DFT results

formula, symmetry, theory, result
Fe₃Pt₂Ni, "P4/mmm, No. 123", GGA-PBEsol, elastic stiffness constant C13 165.7 GPa; elastic stiffness constant C33 326.4 GPa; elastic stiffness constant C44 132.4 GPa; maximum spin magnetic moment on a single atom 2.855 μ_B; Poisson's ratio (Voigt–Reuss–Hill average) 0.289; polycrystalline longitudinal elastic wave velocity vl 5.253 km s⁻¹
CsHSe, "R3m, No. 160", GGA-PBEsol, elastic stiffness constant C13 7.66 GPa; elastic stiffness constant C33 9.18 GPa; elastic stiffness constant C44 7.15 GPa; Poisson's ratio (Voigt–Reuss–Hill average) 0.356; polycrystalline longitudinal elastic wave velocity vl 1.997 km s⁻¹; transverse wave speed cT in a polycrystalline solid 0.945 km s⁻¹
GaTaO4, I41md, GGA-PBEsol, elastic stiffness constant C13 159.9 GPa; elastic stiffness constant C33 412.4 GPa; elastic stiffness constant C44 99.16 GPa; Poisson's ratio (Voigt–Reuss–Hill average) 0.304; polycrystalline longitudinal elastic wave velocity vl 6.665 km s⁻¹; transverse wave speed cT in a polycrystalline solid 3.540 km s⁻¹
CdAlSbSe, "R3m, No. 160", GGA-PBEsol, elastic stiffness constant C13 32.09 GPa; elastic stiffness constant C33 95.45 GPa; elastic stiffness constant C44 19.09 GPa; Poisson's ratio (Voigt–Reuss–Hill average) 0.312; polycrystalline longitudinal elastic wave velocity vl 4.060 km s⁻¹; transverse wave speed cT in a polycrystalline solid 2.123 km s⁻¹
NiAgCu₂, "R-3m, No. 166", r²SCAN, elastic stiffness constant C13 98.59 GPa; elastic stiffness constant C33 249.4 GPa; elastic stiffness constant C44 42.62 GPa; Poisson's ratio (Voigt–Reuss–Hill average) 0.346; polycrystalline longitudinal elastic wave velocity vl 4.825 km s⁻¹; transverse wave speed cT in a polycrystalline solid 2.342 km s⁻¹
Co₃Ni₄, "I4/mmm, No. 139", GGA-PBEsol, elastic stiffness constant C13 188.5 GPa; elastic stiffness constant C33 332.9 GPa; elastic stiffness constant C44 163.5 GPa; maximum spin magnetic moment on a single atom 1.715 μ_B; Poisson's ratio (Voigt–Reuss–Hill average) 0.288
ordered W₀.₅Mo₀.₅Se₁.₅Te₀.₅, "P-3m1, No. 164", rev-vdW-DF2, elastic stiffness constant C13 11.88 GPa; elastic stiffness constant C33 50.26 GPa; elastic stiffness constant C44 17.24 GPa; Poisson's ratio (Voigt–Reuss–Hill average) 0.204
Ti₂VFe, "P4/mmm, No. 123", r²SCAN, elastic stiffness constant C13 118.1 GPa; elastic stiffness constant C33 238.3 GPa; elastic stiffness constant C44 84.19 GPa; Poisson's ratio (Voigt–Reuss–Hill average) 0.306; polycrystalline longitudinal elastic wave velocity vl 6.683 km s⁻¹; transverse wave speed cT in a polycrystalline solid 3.535 km s⁻¹
Mg5S4Se, I4/mmm, SG4, elastic stiffness constant C13 38.78 GPa; elastic stiffness constant C33 152.7 GPa; elastic stiffness constant C44 50.84 GPa; Poisson's ratio (Voigt–Reuss–Hill average) 0.218; polycrystalline longitudinal elastic wave velocity vl 6.931 km s⁻¹; transverse wave speed cT in a polycrystalline solid 4.161 km s⁻¹
K2SiH6, P-3m1, GGA-PBEsol, elastic stiffness constant C13 7.61 GPa; elastic stiffness constant C33 30.05 GPa; elastic stiffness constant C44 10.64 GPa; Poisson's ratio (Voigt–Reuss–Hill average) 0.219; polycrystalline longitudinal elastic wave velocity vl 4.798 km s⁻¹; transverse wave speed cT in a polycrystalline solid 2.877 km s⁻¹
CaPdAuAg, "I-4m2, No. 119", GGA-PBEsol, elastic stiffness constant C13 83.71 GPa; elastic stiffness constant C33 144.0 GPa; elastic stiffness constant C44 50.29 GPa; Poisson's ratio (Voigt–Reuss–Hill average) 0.330; polycrystalline longitudinal elastic wave velocity vl 3.809 km s⁻¹; transverse wave speed cT in a polycrystalline solid 1.918 km s⁻¹
V₅MnFe₄, "P4/mmm, No. 123", GGA-PBEsol, elastic stiffness constant C13 199.3 GPa; elastic stiffness constant C33 319.4 GPa; elastic stiffness constant C44 81.48 GPa; maximum spin magnetic moment on a single atom 0.952 μ_B; Poisson's ratio (Voigt–Reuss–Hill average) 0.358; polycrystalline longitudinal elastic wave velocity vl 6.655 km s⁻¹